First-principles data

Task: estimate the r2SCAN result for Nb6AlSb (Pm-3).
Answer: density 8.16 g/cm³, energy above competing phases 27 meV/atom, cohesive energy 5.88 eV/atom and states at Fermi level 1.13 per eV per atom

Q: What does Boltzmann equation in the hybrid HSE06, with Sn's mass set to 72.6 give for SnSiO<sub>4</sub> (I-4, tetragonal) (temperature: 300, mass of: Sn, mass: 72.6)?
A: The share of the lattice thermal conductivity that is tunnelling between modes at 300 K by the Boltzmann equation in HSE06, with one element's mass changed is 7.86 %, the share of the heat-carrying phonons' scattering that is by four-phonon collisions at 300 K by the Boltzmann equation in HSE06, with one element's mass changed is 64.2 %, the free path beyond which half of the heat is carried at 300 K by the Boltzmann equation in HSE06, with one element's mass changed is 7.0 nm, the lattice thermal conductivity along a at 300 K by the Boltzmann equation in HSE06, with one element's mass changed is 3.18 W/(m K), the lattice thermal conductivity along b at 300 K by the Boltzmann equation in HSE06, with one element's mass changed is 3.18 W/(m K) and the lattice thermal conductivity along c at 300 K by the Boltzmann equation in HSE06, with one element's mass changed is 2.22 W/(m K).

Task: estimate the r2SCAN+rVV10 result for a Li<sub>2</sub>Pt<sub>2</sub>Sn(100) slab (P-1, triclinic).
Answer: surface energy 1.0 J/m²

Q: What does r2SCAN with independent particles and HSE06's gap, at long wavelengths give for ilmenite-type ZnTiO<sub>3</sub> (R-3, rhombohedral) (gap: HSE06, wavelength: 589, thickness: 500)?
A: The long-wave refractive index by independent particles is 2.19 and the long-wave birefringence by independent particles is 0.142.